First-principles data

HISS run on Ni6In2C (nickel indium carbide) [Fm-3m, cubic], (111) facet, 4.3 Å film (remark: doubtful: it includes the strain energy of another functional's geometry) finished: surface energy γ = 1.69 J/m^2
r2SCAN+D3(BJ) run on Cd4HgSe5 (cadmium mercury selenide) [I-4m2, tetragonal], (100) facet, 8.6 Å film (remark: doubtful: it includes the strain energy of another functional's geometry) finished: surface energy γ = 0.43 J/m^2
DFT-PBEsol run on cesium hexafluoroaurate(V) [R-3m, rhombohedral], (11-20) facet, 12.1 Å film finished: surface energy γ = 0.07 J/m^2
N12-SX run on PtSbAs [P213], (001) surface, 15.6 Å film (remark: doubtful: it includes the strain energy of another functional's geometry) finished: surface energy γ = 1.08 J/m^2
HSEsol+SOC run on PbCdSnTe3 (lead cadmium tin telluride) [Imm2, orthorhombic], (100) facet, 6.6 Å film (remark: doubtful: it includes the strain energy of another functional's geometry) finished: surface energy γ = 0.51 J/m^2
mBEEF run on Ta-Co compound TaCo [P6_3/mmc, hexagonal], (10-10) facet, 8.6 Å film (remark: doubtful: it includes the strain energy of another functional's geometry) finished: surface energy γ = 2.87 J/m^2
OFR2 run on (010)-oriented strontium orthogermanate surface [Fddd, orthorhombic], 13.0 Å film (remark: doubtful: it includes the strain energy of another functional's geometry) finished: surface energy γ = 1.07 J/m^2
DFT-r2SCAN run on (11-20)-oriented Al4N3P surface [P3m1, trigonal], 4.9 Å film finished: surface energy γ = 1.36 J/m^2
DFT-r2SCAN run on Ta-Co-Al compound Ta2Co2Al [P4/mbm, tetragonal], (100) facet, 13.6 Å film finished: surface energy γ = 2.84 J/m^2
DFT (LDA) run on (001)-oriented K2NiF4-type Cs2AgF4 surface [I4/mmm, tetragonal], 14.4 Å film finished: surface energy γ = 0.20 J/m^2
r2SCAN+rVV10 run on Ir-Ni compound Ir4Ni [R-3m, rhombohedral], (0001) facet, 10.7 Å film finished: surface energy γ = 3.10 J/m^2
DFT-PBEsol run on (001)-oriented dihafnium nitride surface [Pnnm, orthorhombic], 6.4 Å film finished: surface energy γ = 2.61 J/m^2
DFT-PBEsol run on Ti2TaGe (titanium tantalum germanide) [P4/mmm, tetragonal], (110) facet, 4.7 Å film finished: surface energy γ = 2.03 J/m^2
r2SCAN+SOC run on Ag2SnTe3 (silver tin telluride) [Cmc2_1, orthorhombic], (110) facet, 20.2 Å film (remark: doubtful: it includes the strain energy of another functional's geometry) finished: surface energy γ = 0.25 J/m^2
DFT-PBEsol run on W-Co-Ni compound WCo2Ni [I-4m2, tetragonal], (100) facet, 3.5 Å film finished: surface energy γ = 3.23 J/m^2
DFT-HSE06 run on LaCuS2 (lanthanum copper sulfide) [P3m1, trigonal], (11-20) facet, 10.1 Å film finished: surface energy γ = 0.51 J/m^2
DFT-PBEsol run on Cu-Au-Sn compound CuAu5Sn4 [I4, tetragonal], (110) facet, 11.8 Å film finished: surface energy γ = 0.62 J/m^2
SevenNet-l3i5 (machine-learned potential) run on Mg-Mo-Ir compound MgMo4Ir5 [P4/mmm, tetragonal], (110) facet, 3.9 Å film finished: surface energy γ = 2.41 J/m^2
HSEsol run on Sc5SiSe4 [I4/m], (100) surface, 8.6 Å film (remark: doubtful: it includes the strain energy of another functional's geometry) finished: surface energy γ = 1.02 J/m^2
PET-OMat-S (machine-learned potential) run on La3Al4Ge2 (lanthanum aluminum germanide) [C2/m, monoclinic], (010) facet, 6.5 Å film finished: surface energy γ = 1.02 J/m^2
DFT-HSE06 run on Ti5Sb (titanium antimonide) [Cmmm, orthorhombic], (010) facet, 19.5 Å film (remark: doubtful: it includes the strain energy of another functional's geometry) finished: surface energy γ = 2.30 J/m^2
DFT-HSE06 run on CaPtCuGa2 [I-4m2], (100) surface, 6.2 Å film (remark: doubtful: it includes the strain energy of another functional's geometry) finished: surface energy γ = 0.97 J/m^2
DFT-PBEsol run on Ca2HfO4 (calcium hafnium oxide) [Pbam, orthorhombic], (100) facet, 11.4 Å film finished: surface energy γ = 1.44 J/m^2
r2SCAN+SOC run on Ba-Mg-Cu compound BaMgCu2 [R-3m, rhombohedral], (11-20) facet, 4.5 Å film finished: surface energy γ = 0.67 J/m^2
DFT-PBEsol run on Pu-Ni-In compound Pu2Ni2In [P4/mbm, tetragonal], (100) facet, 3.5 Å film (remark: not the ground state) finished: surface energy γ = 1.41 J/m^2
HSEsol run on Sr-Pd-In compound Sr2PdIn2 [C2/m, monoclinic], (010) facet, 8.8 Å film (remark: doubtful: it includes the strain energy of another functional's geometry) finished: surface energy γ = 0.75 J/m^2
PET-MAD-S 1.6 (machine-learned potential) run on Ti-W compound Ti4W [P2_1/m, monoclinic], (010) facet, 4.6 Å film finished: surface energy γ = 2.21 J/m^2
DFT-PBEsol run on CsMnBr3 [P63/mmc], (10-10) surface, 6.5 Å film (remark: not the ground state) finished: surface energy γ = 0.09 J/m^2
r2SCAN+D3(BJ) run on (110)-oriented fergusonite lutetium orthoniobate surface [C2/c, monoclinic], 9.3 Å film (remark: doubtful: it includes the strain energy of another functional's geometry) finished: surface energy γ = 1.47 J/m^2
DFT-PBEsol run on Mg2Rh [P-62m], (10-10) surface, 19.4 Å film finished: surface energy γ = 1.27 J/m^2
MACE-MPA-0 (machine-learned potential) run on Hf-Zr-Bi compound HfZrBi [I4mm, tetragonal], (110) facet, 10.6 Å film finished: surface energy γ = 1.06 J/m^2
BEEF-vdW run on Sr-Mg-In-Sn compound SrMg2InSn [I4mm, tetragonal], (100) facet, 9.3 Å film (remark: doubtful: it includes the strain energy of another functional's geometry) finished: surface energy γ = 0.77 J/m^2